{"compound": "MgSnN2", "space_group": "R-3m", "method": "DFT (PBEsol)", "Debye temperature derived from elastic moduli [K]": 650.3}
{"compound": "cubic K4HI3", "space_group": "Pm-3m", "method": "PET-OMAD-S (machine-learned potential)", "Debye temperature derived from elastic moduli [K]": 151.2}
{"compound": "NiRhAl2", "space_group": "P4/mmm", "method": "DFT (PBE)", "Debye temperature derived from elastic moduli [K]": 473.6}
{"compound": "rhombohedral zinc germanium nitride", "space_group": "R-3m", "method": "DFT (PBEsol)", "Debye temperature derived from elastic moduli [K]": 587.2}
{"compound": "tetragonal TiTaCN", "space_group": "P4/mmm", "method": "DFT (LDA)", "Debye temperature derived from elastic moduli [K]": 707.5}
{"compound": "orthorhombic Ti2NbMoN4", "space_group": "Cmmm", "method": "DFT (PBEsol)", "Debye temperature derived from elastic moduli [K]": 718.0}
{"compound": "corundum-type indium sulfide", "method": "DFT (PBEsol)", "Debye temperature derived from elastic moduli [K]": 268.7}
{"compound": "zinc oxide", "system": "at 8 GPa", "method": "DFT (PBEsol)", "Debye temperature derived from elastic moduli [K]": 349.4, "expt.": "ZnO (P63mc) at ambient pressure: Debye temperature = 416 K"}
{"compound": "tetragonal TiVC2", "space_group": "P4/mmm", "method": "DFT (r2SCAN)", "Debye temperature derived from elastic moduli [K]": 988.5}
{"compound": "tetragonal Ti2RuCu", "space_group": "P4/mmm", "method": "DFT (PBEsol)", "Debye temperature derived from elastic moduli [K]": 410.8}
{"compound": "orthorhombic palladium monosilicide", "method": "DFT (PBEsol)", "Debye temperature derived from elastic moduli [K]": 404.1}
{"compound": "tetragonal NbRuRhCu", "space_group": "P4mm", "method": "DFT (PBEsol)", "Debye temperature derived from elastic moduli [K]": 401.7}